DFT results

r²SCAN+rVV10 gives P63/mmc Ru(0001) on R-3c FeBO3(0001) a shortest nearest-neighbour distance across the interface of 2.05 Å and an interface dipole Δ of -1.12 eV. r²SCAN+rVV10 with HSE06 band edges predicts that cubic BaZrO3(110) grown on cubic BeSe(110) has a valence band step from BeSe to BaZrO3 of -2.57 eV and a conduction band step from BeSe to BaZrO3 of -1.22 eV. evGW0 predicts that Ruddlesden–Popper Ba3Sn2O7 has a computed electronic band gap of 4.20 eV. HSE06+SOC predicts that Hg0.625Cd0.375Te/CdTe on Hg0.625Zn0.375Te(001) has a conduction band step from Hg0.625Cd0.375Te to CdTe of 0.753 eV, a valence band step from CdTe to Hg0.625Cd0.375Te of 0.309 eV, a computed E_g(Hg0.625Cd0.375Te) of 0.179 eV and a computed E_g(CdTe) of 1.24 eV. r²SCAN+rVV10 with HSE06 band edges predicts that rhombohedral NaTlO2(10-14) grown on orthorhombic RuSb2(101) has a valence band step from RuSb2 to NaTlO2 of -2.03 eV and a conduction band step from RuSb2 to NaTlO2 of -0.726 eV. r²SCAN+rVV10 predicts that bilayer MgPTe3 has an out-of-plane interlayer force constant per unit area of 36.4 GPa/nm, an interfacial shear stiffness of 16.6 GPa/nm and a gap between the layers' outermost nuclei of 3.46 Å. r²SCAN with HSE06 band edges gives an Au/ZnS(001) stack (remark: this method failed a lab check: a barrier's change between two contacts on one III–V crystal; this method failed a lab check: a barrier's change between two nitrides or other such compounds on Si or Ge) an n-type Schottky barrier of 1.67 eV and a p-type Schottky barrier of 1.69 eV. In experiments on Au on ZnS, the Schottky barrier for electrons is 2 eV (300 K, vacuum cleaved, photoresponse). r²SCAN+rVV10 with HSE06 band edges predicts that cubic ZrO2(110) grown on cubic InSb(110), fit 2 has a valence band step from InSb to ZrO2 of -3.32 eV and a conduction band step from InSb to ZrO2 of 1.59 eV.